Crystal & Symmetry & Case & Functional & Remark & ²⁹Si a_iso [MHz] & ²⁹Si anisotropic hyperfine parameter b (with A∥ = a + 2b) [MHz] \\
\hline
diamond cubic Si & Fd-3m & Zn on Si's site next to interstitial H, charge 0, spin 1/2, about C1 symmetry, nucleus: Si with 4 Si at 2.36 to 2.37 Å, 6.01 Å from the atom with the most spin & r2SCAN on HSE06 geometries & probably depends on the cell's size; the isotropic part lacks core polarization & -7.04 & -4.07 \\